DFT results

According to r2SCAN, Ag2Zn2AlGaSe6 in P1 has a computed minimum direct energy gap of 0.851 eV. At the HSE06 level, zinc-blende SiGe (-3.6% uniaxial strain along [001], other dimensions held) shows a computed bandgap energy of 0.62 eV. In the lab, Si0.5Ge0.5 (alloy, amorphous) shows an optical gap of 1.43 eV (film, hydrogenated a-Si,Ge:H, about 50 at.% Ge, magnetron sputtered, Tauc plot). At the PBEsol level, B<sub>2</sub>AsBi in R3m (+2% uniaxial strain along [11-20]) shows a strain energy E<sub>s</sub> of 3.999 meV per atom and a stress along the uniaxial loading direction (positive for tension) of 3.642 GPa. According to HSE06, Nb2Ir2GaBi in I-42d (on the lattice of Nb2Co2GaBi) has an average nearest-neighbor distance of 2.484 angstrom and an Ir-site bond length averaged over the 8 nearest neighbours of 2.531 angstrom. According to r2SCAN, FeCo<sub>9</sub>Ni<sub>2</sub> in P3m1 has a net spin moment of 1.63 μ_B/atom. According to PBEsol, MnPd<sub>3</sub>Zn<sub>4</sub> in P4/mmm (+2% biaxial strain in the (001) plane, other dimensions held) has an average nearest-neighbor distance of 2.633 angstrom, a d<sub>min</sub>(Mn–first shell) of 2.620 angstrom and a largest Mn–ligand distance in the first coordination shell of 3.114 angstrom. At the PBEsol level, Mo<sub>3</sub>W<sub>3</sub>Si<sub>2</sub> in R32 (+2% biaxial strain in the (0001) plane) shows a D(E) averaged from about 0.2 eV below to about 0.2 eV above E<sub>F</sub> of 0.470 states/eV per atom, a strain energy E<sub>s</sub> of 16.09 meV per atom and a ⟨σ<sub>∥</sub>⟩ (tension positive) of 8.669 GPa. At the vdW-DF3-opt2 level, Rh<sub>7</sub>Ag in Fm-3m (+1.2% biaxial strain in the (001) plane) shows a D(E) averaged from about 0.2 eV below to about 0.2 eV above E<sub>F</sub> of 1.633 states/eV per atom, a strain energy E<sub>s</sub> of 4.201 meV per atom and a ⟨σ<sub>∥</sub>⟩ (tension positive) of 3.829 GPa. At the r2SCAN level, Ta<sub>2</sub>TiWCo<sub>8</sub> in P-4m2 shows a computed bandgap energy of 0.00 eV. At the r2SCAN level, Na5H4F in R-3m (-1% biaxial strain in the (0001) plane) shows an atomic volume of 13.0 A^3/atom. According to r²SCAN+D3(BJ), HfTiS3Se in Cm has an atomic volume of 21.4 A^3/atom. According to PET-MAD-S 1.6 (machine-learned potential), Ta4IrPt3Al4 in Amm2 (at 10 GPa) has an atomic volume of 15.1 A^3/atom.